Gd2NiO4 (No. 139) | r2SCAN+U shifted to the HSE06 gap | refractive index at 589 nm (E ⊥ c): 2.18 | refractive index nc at 589 nm: 2.28
Ba2In3Ge (No. 8) | r2SCAN | reflectivity for light of wavelength 450 nm: 54 % | reflectivity for light of wavelength 550 nm: 51 % | reflectivity for light of wavelength 633 nm: 50 % | reflectivity for light of wavelength 650 nm: 50 %